monoclinic LaSe2F (Pm, No. 6)
functional: r2SCAN+rVV10
C44: 13.8 GPa
C55: 10.0 GPa
C66: 11.7 GPa
C15: 4.7 GPa
C25: 4.9 GPa
C35: 9.7 GPa

rhombohedral Ca3Y3MgS8 (R-3m, No. 166)
functional: r²SCAN
C11: 129 GPa
C12: 37.3 GPa
C13: 43.9 GPa
C33: 108 GPa
C44: 52.2 GPa
C14: -14.7 GPa